First-principles data

| compound | system | theory | remark | result |
|---|---|---|---|---|
| the reaction Ti(CH3)Cl3* + H* → TiCl3* + CH4* on Al-terminated γ-TiAl(110) precovered with 8.8 H per nm² | 1.37 nm² cell | RPBE//rev-vdW-DF2 | - | ΔE‡ from the separately adsorbed reactants 0.86 eV; change in transition-state energy from the clean surface, with both energies relative to the gas -0.42 eV |
| the reaction CoCl2* + Si* → CoCl* + SiCl* on Co/Si-terminated CoSi2(110) | - | rev-vdW-DF2 | this method missed its lab check; the saddle is only one stage's, and another may be higher; DFT didn't follow the whole path | ΔE‡ from the separately adsorbed reactants 0.44 eV |
| reaction Al(CH3)* + H* → Al* + CH4* on Al/Cu-terminated η2-CuAl(001) (axes b < c < a) | - | r²SCAN+rVV10//rev-vdW-DF2 | the same calculation in rev-vdW-DF2 missed its lab check; a lower minimum lies just before the saddle | ΔE‡ from the separately adsorbed reactants 1.28 eV |
| reaction Rh(hfac)(CO)2* + H* → Rh(CO)2* + Hhfac* on Rh(211) | Hhfac: hexafluoroacetylacetone (enol), hfac: hexafluoroacetylacetonate | RPBE//rev-vdW-DF2 | only an estimate, as no saddle converged | ΔE‡ from the separately adsorbed reactants 0.94 eV |
| the reaction HCOOH* + F* → HCOO* + HF* on Ir(100) | - | optB88-vdW//rev-vdW-DF2 | the same calculation in rev-vdW-DF2 missed its lab check; a lower minimum lies just before the saddle; the top lies below the separated reactants or products | ΔE‡ from the separately adsorbed reactants -0.02 eV |
| the reaction ZrF4* + H* → ZrF3* + HF* on Si-terminated ZrSi2(021) (axes c < a < b) | - | r²SCAN+rVV10//rev-vdW-DF2 | the same calculation in rev-vdW-DF2 missed its lab check; the path's real top is probably higher; only an estimate, as no saddle converged | ΔE‡ from the separately adsorbed reactants 2.13 eV |
| reaction Ni(Cp)* + H* → Ni* + CpH* on Al-terminated NiAl(100) | - | RPBE//rev-vdW-DF2 | the saddle is only one stage's, and another may be higher; DFT didn't follow the whole path | ΔE‡ from the separately adsorbed reactants 1.58 eV |
| reaction Ni(CH2CHCH2)(Cp)* + H* → Ni(CH2CHCH2)* + CpH* on Ni/Si-terminated NiSi(111) precovered with 2.6 H per nm² | surface cell area 1.16 nm² | optB88-vdW//rev-vdW-DF2 | the same calculation in rev-vdW-DF2 missed its lab check on clean surfaces' barriers; the layer rearranges into a higher form than its reference, and a lower one may exist; DFT didn't follow the whole path | ΔE‡ from the separately adsorbed reactants 0.93 eV |
| reaction Mo(N(CH3)2)4* + H* → Mo(N(CH3)2)3* + HN(CH3)2* on Mo(321) precovered with 10.8 H per nm² | surface cell area 1.67 nm² | optB88-vdW//rev-vdW-DF2 | the same calculation in rev-vdW-DF2 missed its lab check on clean surfaces' barriers; only an estimate, as no saddle converged | ΔE‡ from the separately adsorbed reactants 1.09 eV |
| surface reaction MoF₆* + SiCl₃* → MoF₅* + SiCl₃F* on an Mo/Si-terminated (110) slab of tetragonal MoSi₂ | - | RPBE//rev-vdW-DF2 | DFT didn't follow the whole path | ΔE‡ from the separately adsorbed reactants 0.73 eV |
| reaction Ru(cymene)(tmm)* + O* → Ru(cyclo[C(C(CH3)2)CHCHC(CH3)CHCH])(tmm)* + OH* on Ru(0001) precovered with 7.5 O per nm² | 1.59 nm² cell, cymene: p-cymene, tmm: trimethylenemethane | optB88-vdW//rev-vdW-DF2 | the same calculation in rev-vdW-DF2 missed its lab check on clean surfaces' barriers | ΔE‡ from the separately adsorbed reactants 1.19 eV |
| Ti(CH₃)Cl₃* + SiCl₃* → Ti(CH₃)Cl₂* + SiCl₄* on the Si/Ti-terminated C54-TiSi₂(131) surface, Miller indices referred to axes a < b < c | - | rev-vdW-DF2 | this method missed its lab check; the saddle has no imaginary mode on a rigid slab; the top lies below the separated reactants or products | ΔE‡ from the separately adsorbed reactants 1.62 eV |
| the reaction Al(CH3CH(CH2)CH3)3Cl* + Cu* → Al(CH3CH(CH2)CH3)2Cl* + Cu(CH3CH(CH2)CH3)* on Al/Cu-terminated θ-CuAl2(101) | - | optB88-vdW//rev-vdW-DF2 | the same calculation in rev-vdW-DF2 missed its lab check; only an estimate, as no saddle converged | ΔE‡ from the separately adsorbed reactants 0.61 eV |
| the reaction SiH4* + F* → SiH3* + HF* on Si-terminated tetragonal WSi2(112) precovered with 16.9 F per nm² | 1.24 nm² cell | rev-vdW-DF2 | this method missed its lab check on clean surfaces' barriers; the surface itself rearranges; the layer rearranges into a lower form than its reference; the layer has a lower arrangement that the search missed; the layer rearranges into a higher form than its reference, and a lower one may exist; may include a further rebuilding of the surface | ΔE‡ from the separately adsorbed reactants 2.41 eV |
| the reaction H2* + I* → HI* + H* on Si-terminated Mo5Si3(110) | - | rev-vdW-DF2 | this method missed its lab check | ΔE‡ from the separately adsorbed reactants 1.40 eV |
| CHCHCHCHCH + O → CHCHCHCHC + OH reaction with all species adsorbed on Pt(111) | - | r²SCAN+rVV10//rev-vdW-DF2 | the same calculation in rev-vdW-DF2 missed its lab check | ΔE‡ from the separately adsorbed reactants 1.41 eV |